Calculated properties

| Compound | Symmetry | System | Method | Remark | Result |
|---|---|---|---|---|---|
| cubic Y2O3 | Ia-3 | O self-interstitial complexed with an O self-interstitial, charge -2, atom: O with 1 O at 1.49 Å and 3 Y at 2.21 to 2.40 Å, part of the defect | PBEsol ΔSCF on r²SCAN geometries | such values missed their lab check | O 1s core-level shift (CLS) referenced to the ideal bulk crystal 2.03 eV |
| Al1 N1 | - | N self-interstitial complexed with a N self-interstitial, charge +2, atom: N with 2 N at 1.28 to 1.37 Å and 1 Al at 1.87 Å, part of the defect | PBEsol ΔSCF on r²SCAN geometries | such values missed their lab check | N 1s core-level shift (CLS) referenced to the ideal bulk crystal 5.46 eV |
| β-PbF2 (111) surface | - | reaction Pb(acac)* + F* → Pb vacancy + PbF(acac)(g) at a top Pb atom (originally bonded to 7 F), simulation cell with a 1.35 nm² cross-section parallel to the surface | ωB97M-V//r²SCAN+rVV10 | not checked against measurements; the vacancy's form may be peculiar to r2SCAN+rVV10 | desorption energy of the etching product 2.65 eV |
| reaction SiCl2I* → SiCl2* + I* on Si-terminated ZrSi2(021) (axes c < a < b) | - | - | optB88-vdW//rev-vdW-DF2 | not checked against measurements | reaction energy E_rxn, non-interacting separate adsorbates -0.83 eV |
| a-Si3N4 slab terminated by NH2 (4.3 nm⁻²) and NH (4.3 nm⁻²) | - | reaction RuCpEt(CO)2 → Ru(C5H5)Et(CO)* + CO (RuCpEt(CO)2 = dicarbonyl(cyclopentadienyl)(ethyl)ruthenium), cell footprint 1.16 nm² | HSE06-D3(BJ)//r²SCAN+rVV10 | not checked against measurements; its edge-sharing tetrahedra may be unusually reactive; one patch of a glass that a learned potential made; the slab has a lower form | final-state energy with products adsorbed, relative to reactants at infinite separation 0.21 eV; ΔE, separated reactants → separated products 0.54 eV; byproduct desorption energy, E_des 0.33 eV |
| In1 P1 | - | substitutional Mn impurity at the In site, defect charge -1, spin moment 5 μ_B, concentration 1·10²⁰ cm⁻³, neglecting scattering by free electrons and holes | HSE06 (partly with r²SCAN force constants) + T-matrix and Boltzmann transport | the same calculation in r2SCAN missed its lab check on dopants that give free carriers; leaves out scattering by the defect's spin or reorientation; the change in the bonds probably reaches beyond the atoms calculated | κ_L (300 K, defect mass perturbation only) 45.9 W m⁻¹ K⁻¹ |
| [CrF4(H2O)2]− in water | - | geometry: octahedral, multiplicity: 4 | ωB97M-V/SMD//B3LYP-D4 with no outer waters | - | intrinsic atomic orbital partial charge on chromium 1.62 e; average F ligand charge (IAO) -0.72 e; mean q_IAO per H₂O ligand 0.13 e; most positive H atomic charge (IAO) 0.434 e; spin density condensed to the chromium atom 2.83 |
| Al2O3 on GaN(0001) | - | Al atom (bonded to 5 O at 1.76 to 2.20 Å; 3.9 Å into the amorphous Al2O3 from the interface at the N face (000-1) of GaN) in a stack | HSE06 ΔSCF | atoms' shifts narrowly missed their lab check; one small model of the interface; the glass has partly ordered; the frozen core made Al's shifts 12% off in test molecules | Al 2p CLS vs. mean BE inside a-Al2O3 0.28 eV |